Simulation summary

| formula | system | method | remark | result |
|---|---|---|---|---|
| bare (0001) face of ruthenium | reaction [C5H9O2]* + HfCp(NMe2)3 → NMe2* + [C5H9O2]Hf(C5H5)(NMe2)2* (HfCp(NMe2)3 = (cyclopentadienyl)tris(dimethylamido)hafnium) at a full inhibitor layer of pivalic acid (bound by tBuCOOH → C5H9O2* + ½ H2; 3.8 per nm²), A = 1.57 nm² per cell | r²SCAN+rVV10 | not checked against measurements; from a constrained structure, not a true saddle | TS energy relative to separated reactants 3.47 eV; activation energy Ea referenced to the adsorbed state 4.11 eV |
| bare W(110) | reaction [C4H7O]* + Hf(NMe2)4 → NMe2* + [C4H7O]Hf(NMe2)3* (Hf(NMe2)4 = tetrakis(dimethylamido)hafnium) at a full inhibitor layer of butanal (bound by butanal → C4H7O* + ½ H2; 4.0 per nm²), less one molecule per cell,, 1.48 nm² cell | optB88-vdW//r²SCAN+rVV10 | not checked against measurements | TS energy relative to separated reactants 0.41 eV; activation energy Ea referenced to the adsorbed state 1.71 eV; reaction energy before product desorption, relative to the separated reactants -0.89 eV |
| amorphous SiCN:H with a hydrogen content of 39 at.% (simulation cell Si36N22C28H54) | reaction Si-CH3 + HBr → Si-Br + CH4 of one molecule with one Si-CH3 bond, single representative site, Si-C length 1.87 Å, attacked Si coordination 1 H + 3 C, leaving C coordination 3 H + 1 Si, angles at C of 105, 113 and 114 deg to the bond | rev-vdW-DF2 on r²SCAN+rVV10 geometries | barely checked against measurements; the glass is a bond-switching model; probably about 0.2 eV too low, to judge by coupled cluster on molecules; a higher saddle may lie on the way | energy of the transition state with respect to the separated reactants (free molecule and glass) 0.94 eV; transition-state energy above the molecule's lowest state beside the bond 1.03 eV |
| amorphous Si3N4 surface with 4.3 NH2 nm⁻² and 4.3 NH nm⁻² | reaction N-H* + Mo(MeCp)(CO)2(NO) → N-Mo(CO)2(NO)* + MeCpH (Mo(MeCp)(CO)2(NO) = dicarbonyl(methylcyclopentadienyl)(nitrosyl)molybdenum) at a full inhibitor layer of acetylacetone (enol) (bound by Hacac + NH2* → C5H7O2* + NH3; 3.4 per nm²), A = 1.16 nm² per cell | optB88-vdW//r²SCAN+rVV10 | not checked against measurements; from a constrained structure, not a true saddle; its edge-sharing tetrahedra may be unusually reactive; one patch of a glass that a learned potential made; the slab has a lower form | TS energy relative to separated reactants 5.01 eV; activation energy Ea referenced to the adsorbed state 5.83 eV; change in transition-state energy on inhibition, inhibited minus uninhibited, most favourable site on each surface 4.56 eV |
| bare (100) face of TiN | reaction Ru(chd)(CO)3 → Ru(chd)(CO)2* + CO* (Ru(chd)(CO)3 = tricarbonyl(1,3-cyclohexadiene)ruthenium) at a full inhibitor layer of pyridine (bound by pyridine → C5H4N* + ½ H2; 4.5 per nm²), less one molecule per cell,, A = 1.78 nm² per cell | rev-vdW-DF2//r²SCAN+rVV10 | not checked against measurements | TS energy relative to separated reactants 1.33 eV; activation energy Ea referenced to the adsorbed state 1.67 eV; change in transition-state energy on inhibition, inhibited minus uninhibited, most favourable site on each surface 1.80 eV; reaction energy before product desorption, relative to the separated reactants 0.34 eV |
| amorphous SiO2 film surface with an areal OH density of 4.1/nm² | reaction Mo(cht)(CO)3 → Mo(cht)(CO)2* + CO (Mo(cht)(CO)3 = tricarbonyl(cycloheptatriene)molybdenum) at a full inhibitor layer of acetic acid (bound by AcOH + OH* → C2H3O2* + H2O; 3.4 per nm²), A = 1.45 nm² per cell | r²SCAN+rVV10 | not checked against measurements; a spectator ligand has slipped on or left its metal; a structure isn't fully relaxed; from a constrained structure, not a true saddle; one patch of a glass that a learned potential made; the slab has a lower form | TS energy relative to separated reactants 1.58 eV; activation energy Ea referenced to the adsorbed state 2.34 eV; change in transition-state energy on inhibition, inhibited minus uninhibited, most favourable site on each surface 0.90 eV |
| Si4O5N2 with an amorphous structure | reaction Si-N + HF → Si-F + H-N of one molecule with one Si-N bond, single representative site, d(Si–N) = 1.73 Å, attacked Si coordination: 2 O + 2 N, leaving N coordination: 3 Si, ∠Si–N–Si = 107° and 129° to the breaking bond | r²SCAN on r²SCAN+rVV10 geometries | barely checked against measurements; a learned potential made the glass; probably about 0.2 eV too low, to judge by coupled cluster on molecules; the attacked bond doesn't fully break | energy of the transition state with respect to the separated reactants (free molecule and glass) 1.02 eV; transition-state energy above the molecule's lowest state beside the bond 1.33 eV |
| amorphous Al2O3 film surface with an areal OH density of 7.2/nm² | reaction O-H* + MoO2Br2 → O-MoO2Br* + HBr at a full inhibitor layer of bis(dimethylamino)dimethylsilane (bound by SiMe2(NMe2)2 + H* → SiC4H12N* + C2H7N; 1.8 per nm²), less one molecule per cell,, A = 1.11 nm² per cell | r²SCAN+rVV10 | not checked against measurements; one patch of a glass that a learned potential made; the slab has a lower form | TS energy relative to separated reactants -0.85 eV; activation energy Ea referenced to the adsorbed state 0.72 eV; change in transition-state energy on inhibition, inhibited minus uninhibited, most favourable site on each surface 0.18 eV; reaction energy before product desorption, relative to the separated reactants -1.28 eV; ΔE_rxn (separated reactants → separated products) -0.87 eV |
| amorphous HfO2 film surface with an areal OH density of 6.7/nm² | reaction O-H* + Hf(NMe2)4 → O-Hf(NMe2)3* + HNMe2 (Hf(NMe2)4 = tetrakis(dimethylamido)hafnium) at a full inhibitor layer of benzenethiol (bound by PhSH + OH* → C6H5S* + H2O; 4.2 per nm²), less one molecule per cell,, A = 1.19 nm² per cell | rev-vdW-DF2//r²SCAN+rVV10 | not checked against measurements; a surface atom is drawn up, over an unknown barrier; from a constrained structure, not a true saddle; one patch of a glass that a learned potential made | TS energy relative to separated reactants 0.81 eV; activation energy Ea referenced to the adsorbed state 1.54 eV; change in transition-state energy on inhibition, inhibited minus uninhibited, most favourable site on each surface 2.48 eV |
| bare (110) face of molybdenum | reaction MoCl5 → MoCl4* + Cl* at a full inhibitor layer of trimethylamine (bound by NMe3 → C3H8N* + ½ H2; 3.3 per nm²), less one molecule per cell,, A = 1.54 nm² per cell | r²SCAN+rVV10 | not checked against measurements; from a constrained structure, not a true saddle; other bonds change too | TS energy relative to separated reactants -5.40 eV; activation energy Ea referenced to the adsorbed state 0.45 eV |
| Y2Si2O7 with an amorphous structure | reaction Y-O + H2O → Y-OH + H-O of one molecule with one Y-O bond, at one 2.26 Å bond picked for a low product, with the attacked Y bonded to 8 O, and the leaving O to 1 Si and 2 Y at angles of 98° and 141° to the bond | PBE0-D3(BJ) on r²SCAN+rVV10 geometries | barely checked against measurements; a learned potential made the glass; other bonds change too; probably about 0.2 eV too low, to judge by coupled cluster on molecules; the search is unsure in glasses with a metal; the attacked bond doesn't fully break; a higher saddle may lie on the way | energy of the transition state with respect to the separated reactants (free molecule and glass) -0.77 eV; transition-state energy above the molecule's lowest state beside the bond 0.86 eV |
| hydroxylated monoclinic ZrO2(-111), with 4.5 bridging OH per nm² | reaction Zr(NMe2)4 → Zr(NMe2)3* + NMe2* (with further changes of bonds; Zr(NMe2)4 = tetrakis(dimethylamido)zirconium), 1.33 nm² cell | rev-vdW-DF2//r²SCAN+rVV10 | r2SCAN+rVV10 missed its lab check on barriers; a lower path may exist | TS energy relative to separated reactants -1.05 eV |
| non-crystalline SiOCN with 11 atom % H (represented by Si40O40N18C10H14) | reaction Si-N + H2O → Si-OH + H-N of one molecule with one Si-N bond, arithmetic mean across 3 typical bonds | PBE0-D3(BJ) on r²SCAN+rVV10 geometries | barely checked against measurements; the glass is a bond-switching model; probably about 0.2 eV too low, to judge by coupled cluster on molecules; at some sites the attacked bond doesn't fully break; at some sites it includes a lasting rearrangement of the glass; at some sites a higher saddle may lie on the way | energy of the transition state with respect to the separated reactants (free molecule and glass) 1.50 eV |
| bare (111) face of copper | reaction Ru(EtCp)2 → Ru(EtCp)* + EtCp* (Ru(EtCp)2 = bis(ethylcyclopentadienyl)ruthenium) at a full inhibitor layer of butylamine (bound by BuNH2 → C4H10N* + ½ H2; 6.1 per nm²), less one molecule per cell,, A = 1.48 nm² per cell | rev-vdW-DF2//r²SCAN+rVV10 | not checked against measurements; from a constrained structure, not a true saddle; the inhibitors move aside, over an unknown barrier | TS energy relative to separated reactants 5.90 eV; activation energy Ea referenced to the adsorbed state 6.57 eV; change in transition-state energy on inhibition, inhibited minus uninhibited, most favourable site on each surface 5.80 eV |
| Ta2O5 with an amorphous structure | reaction Ta-O + HF → Ta-F + H-O of one molecule with one Ta-O bond, single 2.01 Å bond picked for low TS energy, attacked Ta 5-fold coordinated by O, leaving O 3-fold coordinated by Ta with its other bonds at 100° and 141° to this one | PBE0-D3(BJ) on r²SCAN+rVV10 geometries | barely checked against measurements; a learned potential made the glass; probably about 0.2 eV too low, to judge by coupled cluster on molecules; the search is unsure in glasses with a metal; the attacked bond doesn't fully break | energy of the transition state with respect to the separated reactants (free molecule and glass) -0.04 eV; transition-state energy above the molecule's lowest state beside the bond 0.45 eV |
| bare (111) face of platinum | reaction Hf(NMe2)4 → C8H23HfN4* + H* (by C-H scission; Hf(NMe2)4 = tetrakis(dimethylamido)hafnium) at a full inhibitor layer of butanethiol (bound by BuSH → C4H9S* + ½ H2; 5.4 per nm²), less one molecule per cell,, A = 1.67 nm² per cell | optB88-vdW//r²SCAN+rVV10 | not checked against measurements; an unconfirmed saddle | TS energy relative to separated reactants 0.77 eV; activation energy Ea referenced to the adsorbed state 1.95 eV; change in transition-state energy on inhibition, inhibited minus uninhibited, most favourable site on each surface 3.69 eV |